Relaxed structures from a DFT study of Al(CH3)F2 adsorbed on Pt(111)

They can include metastable forms and reference structures, such as a clean host or a free molecule. Learned potentials proposed many of the starting structures, and made any amorphous part.

A slab (AlCF2H3Pt76), relaxed in rev-vdW-DF2 with the first 38 atoms held:
83
Lattice="12.1874 0 0 -6.0937 10.5546 0 0 0 25" pbc="T T F"
Pt 0 0 6
Pt 4.811 0.555 6
Pt 9.622 1.111 6
Pt 2.245 1.667 6
Pt 7.056 2.222 6
Pt -0.321 2.777 6
Pt 4.49 3.333 6
Pt 9.301 3.889 6
Pt 1.924 4.444 6
Pt 6.735 5 6
Pt -0.641 5.555 6
Pt 4.169 6.111 6
Pt -3.207 6.666 6
Pt 1.604 7.222 6
Pt 6.414 7.777 6
Pt -0.962 8.333 6
Pt 3.849 8.888 6
Pt -3.528 9.444 6
Pt 1.283 9.999 6
Pt 3.207 0.37 8.283
Pt 8.018 0.926 8.283
Pt 0.641 1.481 8.283
Pt 5.452 2.037 8.283
Pt 10.263 2.592 8.283
Pt 2.886 3.148 8.283
Pt 7.697 3.703 8.283
Pt 0.321 4.259 8.283
Pt 5.132 4.814 8.283
Pt -2.245 5.37 8.283
Pt 2.566 5.925 8.283
Pt 7.377 6.481 8.283
Pt 0 7.036 8.283
Pt 4.811 7.592 8.283
Pt -2.566 8.147 8.283
Pt 2.245 8.703 8.283
Pt -5.132 9.258 8.283
Pt -0.321 9.814 8.283
Pt 4.49 10.369 8.283
Pt 1.604 0.184 10.538
Pt 11.223 1.296 10.535
Pt 3.857 1.847 10.535
Pt 8.665 2.407 10.535
Pt 1.288 2.966 10.535
Pt 6.097 3.513 10.531
Pt -1.276 4.081 10.538
Pt 3.53 4.632 10.538
Pt 8.345 5.189 10.536
Pt 0.968 5.756 10.535
Pt 5.773 6.299 10.537
Pt -1.587 6.865 10.541
Pt 3.208 7.415 10.544
Pt -4.168 7.965 10.539
Pt 5.439 9.078 10.541
Pt -1.916 9.625 10.543
Pt 6.431 0.721 10.579
Pt 0.662 8.554 10.61
Pt 2.863 10.183 10.599
Pt 0.012 0.014 12.834
Pt 4.797 0.579 12.825
Pt 9.65 1.135 12.825
Pt 2.247 1.683 12.83
Pt 7.057 2.27 12.805
Pt -0.306 2.79 12.829
Pt 4.494 3.352 12.829
Pt 9.314 3.908 12.829
Pt 1.929 4.448 12.829
Pt 6.747 5.026 12.826
Pt -0.633 5.565 12.828
Pt 4.187 6.121 12.83
Pt -3.199 6.682 12.829
Pt 6.43 7.791 12.832
Pt -0.966 8.345 12.848
Pt -3.523 9.461 12.833
Pt 1.62 7.191 12.855
Pt 3.875 8.902 12.85
Pt 1.279 10.062 13.162
Al 1.567 8.223 15.037
H 7.142 1.294 15.123
C 7.293 0.203 15.158
H 8.246 0.021 15.678
H 0.339 10.322 15.689
F 3.004 8.306 15.884
F 0.211 7.92 15.961

A slab (AlCF2H3Pt76), relaxed in rev-vdW-DF2 with the first 38 atoms held:
83
Lattice="12.1874 0 0 -6.0937 10.5546 0 0 0 25" pbc="T T F"
Pt 0 0 6
Pt 4.811 0.555 6
Pt 9.622 1.111 6
Pt 2.245 1.667 6
Pt 7.056 2.222 6
Pt -0.321 2.777 6
Pt 4.49 3.333 6
Pt 9.301 3.889 6
Pt 1.924 4.444 6
Pt 6.735 5 6
Pt -0.641 5.555 6
Pt 4.169 6.111 6
Pt -3.207 6.666 6
Pt 1.604 7.222 6
Pt 6.414 7.777 6
Pt -0.962 8.333 6
Pt 3.849 8.888 6
Pt -3.528 9.444 6
Pt 1.283 9.999 6
Pt 3.207 0.37 8.283
Pt 8.018 0.926 8.283
Pt 0.641 1.481 8.283
Pt 5.452 2.037 8.283
Pt 10.263 2.592 8.283
Pt 2.886 3.148 8.283
Pt 7.697 3.703 8.283
Pt 0.321 4.259 8.283
Pt 5.132 4.814 8.283
Pt -2.245 5.37 8.283
Pt 2.566 5.925 8.283
Pt 7.377 6.481 8.283
Pt 0 7.036 8.283
Pt 4.811 7.592 8.283
Pt -2.566 8.147 8.283
Pt 2.245 8.703 8.283
Pt -5.132 9.258 8.283
Pt -0.321 9.814 8.283
Pt 4.49 10.369 8.283
Pt 1.597 0.177 10.544
Pt 6.411 0.737 10.535
Pt 11.229 1.276 10.541
Pt 3.846 1.846 10.54
Pt 8.662 2.4 10.539
Pt 1.281 2.956 10.538
Pt 6.096 3.521 10.536
Pt -1.286 4.067 10.539
Pt 3.533 4.629 10.532
Pt 8.34 5.186 10.542
Pt 0.956 5.738 10.536
Pt -1.623 6.852 10.54
Pt 3.208 7.406 10.535
Pt 0.634 8.514 10.536
Pt -1.938 9.62 10.535
Pt 2.892 10.175 10.534
Pt 5.787 6.313 10.575
Pt -4.206 7.956 10.612
Pt 5.471 9.047 10.599
Pt 12.174 0.019 12.85
Pt 4.819 0.556 12.829
Pt 9.618 1.114 12.834
Pt 2.241 1.679 12.831
Pt 7.055 2.216 12.83
Pt -0.326 2.785 12.831
Pt 4.486 3.328 12.829
Pt 9.3 3.886 12.834
Pt 1.913 4.447 12.824
Pt 6.738 4.977 12.824
Pt -0.642 5.557 12.828
Pt 4.149 6.094 12.802
Pt 1.598 7.226 12.827
Pt -0.958 8.335 12.828
Pt 3.829 8.903 12.829
Pt 1.278 10.006 12.828
Pt -3.199 6.655 12.85
Pt -3.499 9.473 12.852
Pt 6.38 7.747 13.164
Al -4.375 8.944 15.038
H 4.97 6.65 15.138
C 5.842 7.323 15.167
H 6.654 6.793 15.686
H 5.529 8.237 15.695
F -5.18 10.15 15.867
F -3.425 7.946 15.979

A slab (AlCF2H3Pt76), relaxed in rev-vdW-DF2 with the first 38 atoms held:
83
Lattice="12.1874 0 0 -6.0937 10.5546 0 0 0 25" pbc="T T F"
Pt 0 0 6
Pt 4.811 0.555 6
Pt 9.622 1.111 6
Pt 2.245 1.667 6
Pt 7.056 2.222 6
Pt -0.321 2.777 6
Pt 4.49 3.333 6
Pt 9.301 3.889 6
Pt 1.924 4.444 6
Pt 6.735 5 6
Pt -0.641 5.555 6
Pt 4.169 6.111 6
Pt -3.207 6.666 6
Pt 1.604 7.222 6
Pt 6.414 7.777 6
Pt -0.962 8.333 6
Pt 3.849 8.888 6
Pt -3.528 9.444 6
Pt 1.283 9.999 6
Pt 3.207 0.37 8.283
Pt 8.018 0.926 8.283
Pt 0.641 1.481 8.283
Pt 5.452 2.037 8.283
Pt 10.263 2.592 8.283
Pt 2.886 3.148 8.283
Pt 7.697 3.703 8.283
Pt 0.321 4.259 8.283
Pt 5.132 4.814 8.283
Pt -2.245 5.37 8.283
Pt 2.566 5.925 8.283
Pt 7.377 6.481 8.283
Pt 0 7.036 8.283
Pt 4.811 7.592 8.283
Pt -2.566 8.147 8.283
Pt 2.245 8.703 8.283
Pt -5.132 9.258 8.283
Pt -0.321 9.814 8.283
Pt 4.49 10.369 8.283
Pt 1.612 0.196 10.545
Pt 6.417 0.748 10.541
Pt 11.234 1.299 10.54
Pt 8.668 2.414 10.538
Pt 6.093 3.525 10.545
Pt -1.273 4.078 10.541
Pt 8.348 5.191 10.539
Pt 0.974 5.74 10.546
Pt 5.782 6.305 10.54
Pt -1.596 6.859 10.538
Pt 3.213 7.416 10.539
Pt -4.162 7.972 10.542
Pt 0.644 8.524 10.539
Pt 5.46 9.081 10.543
Pt -1.921 9.635 10.539
Pt 2.891 10.191 10.542
Pt 3.849 1.859 10.554
Pt 1.294 2.964 10.555
Pt 3.534 4.633 10.562
Pt 0.022 0.03 12.837
Pt 4.836 0.565 12.832
Pt 9.64 1.135 12.836
Pt 7.089 2.24 12.831
Pt -0.321 2.799 12.832
Pt 4.54 3.359 12.848
Pt 9.313 3.916 12.836
Pt 1.916 4.495 12.849
Pt 6.761 5.037 12.831
Pt -0.644 5.589 12.831
Pt 4.194 6.16 12.828
Pt -3.191 6.696 12.836
Pt 1.619 7.262 12.832
Pt 6.436 7.811 12.838
Pt -0.948 8.359 12.836
Pt 3.868 8.921 12.838
Pt -3.513 9.476 12.837
Pt 1.303 10.025 12.836
Pt 2.264 1.695 12.901
Al 2.674 2.646 15.252
F 4.342 3.042 15.334
F 1.819 4.132 15.335
H 2.618 0.259 16.213
H 0.977 0.965 16.214
C 2.04 1.177 16.388
H 2.173 1.485 17.439
